Calculated properties

## reaction Co(acac)2* → Co(acac)* + acac* on Si-terminated CoSi2(111) precovered with 2.7 acac per nm², 1.49 nm² cell, acac: acetylacetonate
harmonic transition-state theory on optB88-vdW//rev-vdW-DF2 results
remark: the same calculation in rev-vdW-DF2 missed its lab check on clean surfaces' barriers; the barrier may be far too high, as the path may not begin at the reactant's lowest pose; the layer rearranges into a higher form than its reference, and a lower one may exist; the search may have missed a lower arrangement of the layer; may be too fast, as any rise to the separated fragments isn't counted
log10 of the reaction probability per collision from the gas (300 °C, if the layer doesn't block it): -13.4

## α-Al2O3 in R-3c, Ge on Al's site next to N on O's site, charge -1, spin 1/2, about C1 symmetry, nucleus: Al with 6 O at 1.82 to 1.99 Å, 3.59 Å from the atom with the most spin
HSE06 results
remark: this charge is never the stable one
quadrupole coupling eQVzz/h of ²⁷Al: -3.37 MHz
field-gradient asymmetry η: 0.88
net spin on the atom (in its Voronoi cell): 0.003 electrons
net s spin on the atom (in its PAW sphere): 0.001 electrons
net p spin on the atom (in its PAW sphere): 0.001 electrons
net d spin on the atom (in its PAW sphere): 0.001 electrons

## gas-phase reaction of Ir(CH<sub>2</sub>CHCH<sub>2</sub>)(CO)<sub>2</sub> with H<sub>2</sub>O giving the oxidative-addition product IrH(CH<sub>2</sub>CHCH<sub>2</sub>)(OH)(CO)<sub>2</sub>
transition-state theory with Eckart tunneling on r²SCAN-D4//ωB97X-D3(BJ) results
remark: the same calculation in ωB97M-V missed its lab check on rates; may be far slower at low pressure
log10 of the rate constant in cm³ molecule⁻¹ s⁻¹ (100 °C, high-pressure limit): -30.4
log10 of the rate constant in cm³ molecule⁻¹ s⁻¹ (200 °C, high-pressure limit): -26.9
log10 of the rate constant in cm³ molecule⁻¹ s⁻¹ (300 °C, high-pressure limit): -24.5
log10 of the rate constant in cm³ molecule⁻¹ s⁻¹ (400 °C, high-pressure limit): -22.8

## amorphous oxide of In and Ga in the atomic ratio 3:1, O atom (bonded to 3 In; to 4 In without the defect; 2.67 Å from the defect) at interstitial H (charge -1; as a hydroxyl; nearest metals In at 2.3 Å, In at 2.4 Å, In at 2.7 Å, In at 2.9 Å and In at 2.9 Å)
HSE06 on r²SCAN geometries results
remark: such values missed their lab check; a learned potential made the glass; metals trap two of the electrons, and in HSE06 such forms are almost never as stable as charge +1
quadrupole coupling C_Q of ¹⁷O: 3.87 MHz

## monoclinic (P21/c) HfO2 with Nd on 6.25% of the cation sites and compensating vacancies on 1.56% of the O sites, clamped to the polar phase's (001) plane at -2% biaxial strain, in its own lowest orientation, one quasi-random Hf30Nd2O63 cell
LDA results
remark: not checked against measurements
energy relative to the polar Pca21 film: -14.5 meV per formula unit

## non-crystalline GeS<sub>2</sub>, one Kr atom, energetically preferred site in one glass model, centered 2.97 Å from the nearest atom of the unperturbed network, closest approach Kr–S at 3.50 Å, guest at rest
r²SCAN+rVV10 results
remark: a learned potential made the glass
harmonic wavenumber of the guest with the glass held still (highest mode): 80 cm-1
harmonic wavenumber of the guest with the glass held still (2nd highest mode): 50 cm-1
harmonic wavenumber of the guest with the glass held still (3rd highest mode): 40 cm-1

## amorphous oxide of Ga and Zn in the atomic ratio 5:1, O atom (neighbours Ga at 1.85 Å (which has 4 O), Ga at 1.90 Å (4 O), Ga at 1.94 Å (3 O); 2.88 Å from the defect) at an O vacancy (charge 0; the missing O was bonded to 2 Ga and 1 Zn; nearest metals Ga at 1.6 Å, Ga at 1.7 Å, Zn at 2.6 Å, Ga at 3.0 Å and Ga at 3.3 Å)
r²SCAN with a full core hole results
remark: such values missed their lab check; a learned potential made the glass
shift of the onset of the O K-edge absorption (relative to the same atom without the defect): -0.33 eV
shift of the centroid of the O K-edge absorption (relative to the same atom without the defect): 0.05 eV

## clean monoclinic HfO<sub>2</sub>(001) slab, C atom (in C4F4; bonded to F and 2 C) of reacted hexafluorobutadiene (split into C4F4 (on Hf and O) and 2 × F (on Hf)), coverage = 0.95/nm2
r²SCAN ΔSCF on r²SCAN+rVV10 geometries results
remark: not checked against measurements; the surface is metastable, as it has a lower form; other products may be lower
initial-state part of the C 1s shift (relative to C bonded to 2 C and F in gaseous C4F6): 0.67 eV

## In-Ga-Zn oxide (amorphous, 5:1:3 metal atomic ratio), Zn atom (bonded to 4 O; to 5 O without the defect; 2.51 Å from the defect) at an O vacancy (charge +2; the missing O was bonded to 2 In and 2 Zn; nearest metals In at 2.3 Å, In at 2.5 Å, Zn at 2.5 Å, Zn at 2.7 Å and Zn at 2.8 Å)
HSE06 on r²SCAN geometries results
remark: such values missed their lab check; a learned potential made the glass; includes a lasting rearrangement of the glass
quadrupole coupling C_Q of ⁶⁷Zn: 20.2 MHz

## Rh segregated at the Σ5 (210)[001] symmetric tilt grain boundary in bcc Mo, solute coverage of one atom per 0.89 nm²
r2SCAN results
remark: only its sign was checked against measurements; the fracture surfaces are metastable
Rice-Wang change in the work of separation per solute atom (negative if embrittling) (solute at its most stable site on either fracture surface): -0.40 eV
change in the work of separation per area (solute at its most stable site on either fracture surface): -0.07 J/m²

## cubic Y<sub>2</sub>O<sub>3</sub>, H<sub>i</sub>-O<sub>i</sub> associate, charge 0, spin 1/2, about C1 symmetry, nucleus: O with 4 Y at 2.25 to 2.30 Å, 2.77 Å from the atom with the most spin
PBEsol on HSE06 geometries results
remark: this charge is never the stable one
isotropic ¹⁷O hyperfine coupling a: -5.29 MHz
axial ¹⁷O hyperfine coupling b (A∥ = a + 2b): -7.80 MHz
quadrupole coupling eQVzz/h of ¹⁷O: -0.87 MHz
net spin on the atom (in its Voronoi cell): 0.049 electrons

## cubic diamond (C), B<sub>C</sub>-V<sub>C</sub> associate, spin magnetic moments of 2 and 1 μB in charge states -1 and -2, respectively
r2SCAN results
remark: the pair isn't bound at some charges
mass-weighted displacement ΔQ between the charge states (-1/-2): 0.57 amu^½ Å
largest displacement of an atom between the charge states (-1/-2): 0.11 Å